Calculated properties

crystal; space group; case; theory; remark; surface energy per unit area [J m⁻²]
BeZn3Te4(100) surface; I-42m; 8.9-Å-thick slab; r2SCAN+D3(BJ); -; 1.07
TaNbInC(11-20) surface; P-6m2; 7.9-Å-thick slab; HISS; doubtful: it includes the strain energy of another functional's geometry; 2.51
Si3C(001) surface; Cmcm; 8.3-Å-thick slab; MACE-MPA-0 (machine-learned potential); -; 1.32
ScAu3(100) surface; Pmmn; 9.6-Å-thick slab; PET-OMat-S (machine-learned potential); -; 0.96